First-principles data

Al₂CoFe (space group P4/mmm, tetragonal), (112)-oriented surface / DFT (r2SCAN) / E_vac − EF: 4.28 eV
rock-salt titanium nitride / r2SCAN+DMFT at 600 K, paramagnetic / DMFT quasiparticle mass enhancement m*/mb: 1.19 / instantaneous local moment from dynamical mean-field theory: 1.415 μ_B / Eg (DMFT, paramagnetic): 0.0 eV [experiment: band gap = 0 eV (rock-salt (B1), a metal, no gap)]
IrScO₄ (space group P2₁/c, monoclinic), (100)-oriented surface / DFT (r2SCAN) / E_vac − E_VBM: 5.45 eV
Na3BN2 (space group P21/c) / DFT (r2SCAN) / ρ: 2.19 g/cm³ / energy relative to competing phases: -151 meV atom⁻¹ / crystal binding energy relative to isolated atoms: 3.81 eV atom⁻¹ [experiment: density = 2.1 g/cm³ (monoclinic)]
Cr₄CaC₄ (space group I4/m, tetragonal) / DFT (r2SCAN) / largest atomic magnetic moment: 0.73 μ_B / saturation magnetic polarisation Js: 0.36 T / magnitude of the spin polarisation of the Fermi-level density of states: 13 % / lowest energy among non-FM spin configurations, referenced to FM: 8 meV per magnetic atom
CaV3O7 (space group Pnma) / r2SCAN+U / ρ: 3.53 g/cm³
FeTa₂B₂ (space group P4/mbm, tetragonal) / DFT (r2SCAN) / E_form: -0.72 eV atom⁻¹
LaCo2Ge2 (space group I4/mmm) / r2SCAN, by a search for non-collinear orders / total magnetic moment allowing for noncollinear order: 0.00 μB per formula unit
orthorhombic NbCaO₃, (001)-oriented surface / DFT (PBEsol) / specific surface energy: 1.29 J/m²
chalcopyrite silver gallium selenide (space group I4̄2d, tetragonal) / hybrid DFT (HSE06) / calculated minimum vertical gap between the valence and conduction bands: 1.40 eV / calculated electronic band gap Eg with SOC included: 1.35 eV [experiment: band gap = 1.83 eV (chalcopyrite, 300 K), band gap = 1.82 eV (chalcopyrite)]
Mn3Ga2O8 (space group C2/m) / derived from the RPA on the spins' coupling (on r2SCAN+U's orbitals) (remark: too small to rank the orders) / energy gain of the best antiparallel spin arrangement over parallel alignment in the random phase approximation: 4.7 meV per magnetic atom
Mn₆ScGe₆ (space group P6/mmm, hexagonal) / DFT (r2SCAN) / modulus of rigidity: 101 GPa / Young's modulus E: 244 GPa
Sr₃Li₄P₄ (space group Immm, orthorhombic) / r2SCAN+rVV10 / B0: 51 GPa
Ra₈Sb₄O₁₇ (space group Cm, monoclinic) / GW (G₀W₀@r2SCAN) / calculated energy band gap: 3.76 eV
WTiP₂ (space group P6̄m2, hexagonal) / DFT (r2SCAN) / net spin moment: 0.00 μB/atom
NiCaLiH₆ (space group F4̄3m, cubic) / DFT (r2SCAN) / cell volume per atom: 8.5 Å3/atom
TiSc₂N₃ (space group I4/mmm, tetragonal) / r2SCAN+DMFT at 600 K, paramagnetic / DMFT quasiparticle mass enhancement m*/mb: 1.12 / DMFT electronic specific heat coefficient per formula unit: 3.4 mJ/(mol K²) / instantaneous local moment from dynamical mean-field theory: 1.359 μ_B / long-time μ_loc (DMFT): 0.10 μ_B / Eg (DMFT, paramagnetic): 0.0 eV
BaSr2(AsO4)2 (space group R-3m) / DFT (r2SCAN) / cell volume per atom: 14.4 Å3/atom
α-manganese arsenide, (101̄1)-oriented surface / DFT (r2SCAN) / E_vac − EF: 4.11 eV
K2NiF4-type strontium orthostannate (space group I4/mmm, tetragonal), (100)-oriented surface / DFT (r2SCAN) / specific surface energy: 1.03 J/m²
Ba3Y2O5F2 (space group I4/mmm) / DFT (r2SCAN) / E_form: -3.58 eV atom⁻¹
In₂GeSe (space group I4̄2d, tetragonal) / the relaxation of a second structure type (r2SCAN) / calculated band gap Eg in the α-NaFeO₂-type structure with the functional used: 0.00 eV
NdZnAsO (space group P4/nmm) / DFT (r2SCAN) / modulus of rigidity: 41 GPa / Young's modulus E: 104 GPa
NiTaB₂ (space group Pnma, orthorhombic), (101)-oriented surface, spin polarization neglected / DFT (r2SCAN) / E_vac − EF: 4.54 eV